Formula & Symmetry & Functional & Result \\
\hline
TlPb2Br4Cl3 & C2/m & r2SCAN & r2SCAN electronic dielectric constant 4.95 \\
CaAlTaO5 & C2/c & r2SCAN & net spin moment 0.00 Bohr magnetons per atom \\